DFT results

At the PBEsol on HSE06 geometries level, a substitutional carbon impurity at the aluminum site neighboring an aluminum monovacancy (CAl–VAl) in α-aluminum oxide (charge 0, spin 1, about C1 symmetry, nucleus: Al with 6 O at 1.81 to 2.05 Å, 4.23 Å from the atom with the most spin) (remark: the ground state is unsure) shows a quadrupole coupling eQVzz/h of ²⁷Al of 5.60 MHz and a net spin on the atom (in its Voronoi cell) of -0.004 electrons.
At the DD-PBE0 on HSE06 geometries level, a substitutional carbon impurity at the aluminum site (CAl) in aluminum nitride (charge 0, spin 1/2, about Cs symmetry, nucleus: Al with 4 N at 1.87 to 1.94 Å, 2.76 Å from the atom with the most spin, mean of 2 alike) (remark: the sign means little, as η is near 1) shows a quadrupole coupling eQVzz/h of ²⁷Al of -3.99 MHz.